Simulation summary

In-Ga-Zn oxide (amorphous, 1:4:1 metal atomic ratio), O atom (neighbours Ga at 1.82 Å (which has 4 O), Ga at 1.85 Å (4 O)), quenched structure 6, no defects, broadening of 1 eV, energy axis shifted so the ZnO peak matches experiment / r2SCAN with half a core hole (remark: not checked against measurements; a learned potential made the glass) / O K-edge XAS peak cross-section (1st of 2 peaks): 1.24 Mb / σ_abs at O K-edge peak 2 of 2: 0.60 Mb
In-Ga-Zn oxide (amorphous, 1:2:1 metal atomic ratio), mean spectrum of 8 random O atoms, quenched structure 5, no defects, broadening of 1 eV, energy axis shifted so the ZnO peak matches experiment / r2SCAN with a full core hole (remark: not checked against measurements; a learned potential made the glass) / O K-edge peak absorption cross section (single peak): 0.94 Mb
InGaZnO₄ (amorphous, low density, 5.53 g/cm³), O atom (neighbours Ga at 1.89 Å (which has 5 O), Zn at 2.02 Å (4 O), In at 2.04 Å (5 O)), quenched structure 7, no defects, broadening of 1 eV, energy axis shifted so the ZnO peak matches experiment / LAK with a full core hole on r2SCAN geometries (remark: not checked against measurements; a learned potential made the glass) / O K-edge XAS peak cross-section (1st of 3 peaks): 1.03 Mb / σ_abs at O K-edge peak 2 of 3: 0.61 Mb / O K-edge XANES intensity at the top of peak 3 of 3 (as a cross section): 0.66 Mb
non-crystalline In-Zn oxide of metal composition In:Zn = 1:2, O atom (neighbours Zn at 1.99 Å (which has 4 O), Zn at 2.01 Å (4 O), Zn at 2.01 Å (4 O), In at 2.08 Å (4 O); 2.63 Å from the defect) at an O vacancy (charge 0; the missing O was bonded to 2 In and 1 Zn; nearest metals In at 1.6 Å, Zn at 1.6 Å, In at 2.1 Å, Zn at 2.9 Å and Zn at 3.2 Å), smeared by 1 eV, energy axis anchored to the peak position measured for ZnO / r2SCAN with half a core hole (remark: not checked against measurements; a learned potential made the glass) / O K-edge peak absorption cross section (single peak): 1.37 Mb